[r2SCAN] wurtzite GaN [P63mc, hexagonal], Li_Ga-Si_Ga complex, charge 0, Cs symmetry, local vibrational mode: the 6th highest of 11, in a phonon gap: fractional contribution of the defect's lithium atom to the kinetic energy of the mode = 0.32, fractional contribution of the defect's silicon atom to the kinetic energy of the mode = 0.15, fractional contribution to the mode's kinetic energy from the larger contributor of 2 nitrogen atoms 1.97 Å from the defect's lithium = 0.09, fractional contribution to the mode's kinetic energy from the smaller contributor of 2 nitrogen atoms 1.97 Å from the defect's lithium = 0.08, fraction of the mode's kinetic energy on one N atom 1.73 Å from the defect Si atom = 0.07, highest single-atom kinetic energy fraction of the mode among 3 N neighbors at 1.79 Å from the defect Si atom = 0.03